DFT results

Task: estimate the rev-vdW-DF2 result for triclinic CdSnPAs (space group P1).
Answer: calculated energy of the lowest unoccupied state relative to the highest occupied state 0.081 eV

Task: estimate the hybrid DFT (HSE06) result for Ag substituting for W in hexagonal WO3 (space group P6/mmm) (16.7% Ag) (remark: doubtful: a hybrid seldom loses a moment, so this one has probably kept a false state from its start).
Answer: calculated energy of the lowest unoccupied state relative to the highest occupied state 0.000 eV, total spin magnetic moment of the cell 0.000 μB and max. atomic spin moment ms 0.167 μB

Task: estimate the DFT (r2SCAN) result for the neutral point defect Se_S (site 2 of 3) in monoclinic Pb7SnS4Se4 (space group P2/m) (32 atoms/cell).
Answer: calculated energy of the lowest unoccupied state relative to the highest occupied state 0.180 eV

Q: What does DFT (PBEsol) give for a neutral Sn interstitial in Sn2Ge4SeTe5 (space group Pm) (48-atom cell)?
A: The calculated energy of the lowest unoccupied state relative to the highest occupied state is 0.000 eV.